Simulation summary

compound & space group & theory & remark & result \\
\hline
CoMoSi & P$\bar{6}$2m, hexagonal & DFT (PBEsol) & - & shear modulus (VRH average) 122.3 GPa; Hill-averaged Young's modulus 317.2 GPa; elastic constant C$_{11}$ 419.7 GPa; elastic constant C$_{12}$ 154.2 GPa; elastic constant C$_{13}$ 211.8 GPa; elastic constant C$_{33}$ 343.6 GPa \\
TiTaWGa & F-43m & hybrid DFT (HSE06) & - & shear modulus (VRH average) 71.15 GPa; Hill-averaged Young's modulus 190.5 GPa; elastic constant C$_{11}$ 246.3 GPa; elastic constant C$_{12}$ 172.5 GPa; elastic constant C$_{44}$ 110.2 GPa; isotropic Poisson ratio (VRH) 0.339 \\
ordered W$_{0.5}$Mo$_{0.5}$Si & P$\bar{6}$m2, hexagonal & PET-OMAD-S (machine-learned potential) & - & shear modulus (VRH average) 69.52 GPa; Hill-averaged Young's modulus 187.7 GPa; elastic constant C$_{11}$ 224.5 GPa; elastic constant C$_{12}$ 165.1 GPa; elastic constant C$_{13}$ 219.7 GPa; elastic constant C$_{33}$ 378.9 GPa \\
Cu$_2$ScNaCl$_6$ & R$\bar{3}$, rhombohedral & DFT (PBEsol) & - & shear modulus (VRH average) 9.24 GPa; Hill-averaged Young's modulus 24.64 GPa; maximum zone-centre vibrational frequency of the computational cell 314.5 cm^-1; isotropic Poisson ratio (VRH) 0.334; v$_L$ (polycrystal) 3.506 km s⁻¹; isotropic aggregate V$_S$ 1.751 km s⁻¹ \\
CaSF & C2/m, monoclinic & SOGGA & - & shear modulus (VRH average) 14.89 GPa; Hill-averaged Young's modulus 41.52 GPa; isotropic Poisson ratio (VRH) 0.395 \\
Hg$_3$ZnMg$_2$Se$_3$Te$_3$ & Cm, monoclinic & DFT (PBEsol) & - & shear modulus (VRH average) 14.35 GPa; Hill-averaged Young's modulus 38.80 GPa; isotropic Poisson ratio (VRH) 0.352; v$_L$ (polycrystal) 3.178 km s⁻¹; isotropic aggregate V$_S$ 1.517 km s⁻¹; θ$_D$ from elastic constants 164.1 K \\
Mg3TaN3 & Cmcm & MACE-MPA-0 (machine-learned potential) & doubtful: the cell is unstable against strain in DFT & shear modulus (VRH average) 44.82 GPa; Hill-averaged Young's modulus 117.6 GPa; isotropic Poisson ratio (VRH) 0.311; v$_L$ (polycrystal) 5.525 km s⁻¹; isotropic aggregate V$_S$ 2.891 km s⁻¹; θ$_D$ from elastic constants 408.6 K \\
InYCu & P6$_3$/mmc, hexagonal & PET-OMAD-S (machine-learned potential) & - & shear modulus (VRH average) 35.73 GPa; Hill-averaged Young's modulus 92.14 GPa; isotropic Poisson ratio (VRH) 0.289; v$_L$ (polycrystal) 4.112 km s⁻¹; isotropic aggregate V$_S$ 2.239 km s⁻¹; θ$_D$ from elastic constants 270.6 K \\
LaCrO4 & I41/a & DFT (r2SCAN) & - & shear modulus (VRH average) 44.46 GPa; Hill-averaged Young's modulus 120.2 GPa; maximum zone-centre vibrational frequency of the computational cell 837.2 cm^-1; max. atomic spin moment m$_s$ 0.830 Bohr magnetons; isotropic Poisson ratio (VRH) 0.352; v$_L$ (polycrystal) 6.075 km s⁻¹ \\
ordered W$_{0.75}$Mo$_{1.25}$Ta & Imm2, orthorhombic & PET-OMAD-S (machine-learned potential) & - & shear modulus (VRH average) 80.52 GPa; Hill-averaged Young's modulus 217.4 GPa; maximum zone-centre vibrational frequency of the computational cell 231.2 cm^-1; ΔE$_{mix}$ vs. Fm$\bar{3}$m WMo$_3$ and Fm$\bar{3}$m WTa$_3$ -87.41 meV per atom; isotropic Poisson ratio (VRH) 0.350; v$_L$ (polycrystal) 4.811 km s⁻¹ \\
SnZn$_2$Ti$_2$ & Cmmm, orthorhombic & PET-OMat-S (machine-learned potential) & - & shear modulus (VRH average) 49.53 GPa; Hill-averaged Young's modulus 127.9 GPa; isotropic Poisson ratio (VRH) 0.291; v$_L$ (polycrystal) 4.987 km s⁻¹; isotropic aggregate V$_S$ 2.706 km s⁻¹; θ$_D$ from elastic constants 350.0 K \\
GaCu$_2$BaGe & I$\bar{4}$m2, tetragonal & PET-MAD-S 1.6 (machine-learned potential) & - & shear modulus (VRH average) 26.60 GPa; Hill-averaged Young's modulus 67.37 GPa; elastic constant C$_{11}$ 110.5 GPa; elastic constant C$_{12}$ 15.76 GPa; elastic constant C$_{13}$ 33.20 GPa; elastic constant C$_{33}$ 58.38 GPa \\
Pd$_4$Zr$_3$As$_4$ & I$\bar{4}$2m, tetragonal & PET-OMAD-S (machine-learned potential) & - & shear modulus (VRH average) 35.46 GPa; Hill-averaged Young's modulus 96.09 GPa; elastic constant C$_{11}$ 133.5 GPa; elastic constant C$_{12}$ 93.19 GPa; elastic constant C$_{13}$ 96.69 GPa; elastic constant C$_{33}$ 157.8 GPa \\
Po$_3$TeSe$_8$ & P2/m, monoclinic & vdW-DF2 & - & shear modulus (VRH average) 10.82 GPa; Hill-averaged Young's modulus 28.13 GPa; maximum zone-centre vibrational frequency of the computational cell 176.4 cm^-1; ΔE$_{mix}$ vs. R$\bar{3}$m TeSe$_2$ and R$\bar{3}$m PoSe$_2$ 1.304 meV per atom; isotropic Poisson ratio (VRH) 0.300 \\
ZrMoN & P4/nmm & MACE-MPA-0 (machine-learned potential) & - & shear modulus (VRH average) 116.8 GPa; Hill-averaged Young's modulus 305.6 GPa; elastic constant C$_{11}$ 444.8 GPa; elastic constant C$_{12}$ 192.2 GPa; elastic constant C$_{13}$ 168.8 GPa; elastic constant C$_{33}$ 437.0 GPa \\
GaNaS$_2$ & I$\bar{4}$2d, tetragonal & PET-MAD-S 1.6 (machine-learned potential) & - & shear modulus (VRH average) 10.59 GPa; Hill-averaged Young's modulus 28.95 GPa; elastic constant C$_{11}$ 79.69 GPa; elastic constant C$_{12}$ 28.61 GPa; elastic constant C$_{13}$ 32.27 GPa; elastic constant C$_{33}$ 30.80 GPa \\
Ga$_7$P$_5$As$_2$ & R3m, rhombohedral & SevenNet-l3i5+D3(BJ) (machine-learned potential) & - & shear modulus (VRH average) 35.67 GPa; Hill-averaged Young's modulus 92.15 GPa; elastic constant C$_{11}$ 129.6 GPa; elastic constant C$_{12}$ 51.32 GPa; elastic constant C$_{13}$ 40.95 GPa; elastic constant C$_{33}$ 138.3 GPa \\
Pb3SnS2Se2 & Cmmm & DFT (LDA) & - & shear modulus (VRH average) 35.14 GPa; Hill-averaged Young's modulus 88.64 GPa; isotropic Poisson ratio (VRH) 0.261; v$_L$ (polycrystal) 3.721 km s⁻¹; isotropic aggregate V$_S$ 2.115 km s⁻¹; θ$_D$ from elastic constants 238.1 K \\
PtRhRuNb & Pmmm, orthorhombic & PET-OMat-S (machine-learned potential) & - & shear modulus (VRH average) 149.1 GPa; Hill-averaged Young's modulus 374.6 GPa; isotropic Poisson ratio (VRH) 0.257; v$_L$ (polycrystal) 5.804 km s⁻¹; isotropic aggregate V$_S$ 3.321 km s⁻¹; θ$_D$ from elastic constants 444.3 K \\
Mg2Ir3Sb & P-3m1 & PET-MAD-S 1.6 (machine-learned potential) & - & shear modulus (VRH average) 84.04 GPa; Hill-averaged Young's modulus 213.7 GPa; elastic constant C$_{11}$ 278.7 GPa; elastic constant C$_{12}$ 98.90 GPa; elastic constant C$_{13}$ 85.99 GPa; elastic constant C$_{33}$ 302.4 GPa \\
In3GaAsBi3 & R3m & DFT (PBEsol) & - & shear modulus (VRH average) 15.33 GPa; Hill-averaged Young's modulus 40.82 GPa; elastic constant C$_{11}$ 61.96 GPa; elastic constant C$_{12}$ 32.30 GPa; elastic constant C$_{13}$ 26.23 GPa; elastic constant C$_{33}$ 69.72 GPa \\
perovskite NiLiH$_3$ & - & PET-OMat-S (machine-learned potential) & - & shear modulus (VRH average) 63.87 GPa; Hill-averaged Young's modulus 156.5 GPa; elastic constant C$_{11}$ 213.6 GPa; elastic constant C$_{12}$ 35.32 GPa; elastic constant C$_{44}$ 50.97 GPa; isotropic Poisson ratio (VRH) 0.225 \\
Sn$_2$HgMgP$_4$ & I$\bar{4}$, tetragonal & DFT (PBEsol) & - & shear modulus (VRH average) 27.94 GPa; Hill-averaged Young's modulus 73.07 GPa; elastic constant C$_{11}$ 87.33 GPa; elastic constant C$_{12}$ 51.98 GPa; elastic constant C$_{13}$ 51.37 GPa \\
GaAg$_2$BSe$_4$ & I$\bar{4}$, tetragonal & DFT (r2SCAN) & - & shear modulus (VRH average) 14.78 GPa; Hill-averaged Young's modulus 41.30 GPa; elastic constant C$_{11}$ 93.58 GPa; elastic constant C$_{12}$ 56.45 GPa; elastic constant C$_{13}$ 57.04 GPa; elastic constant C$_{33}$ 76.19 GPa \\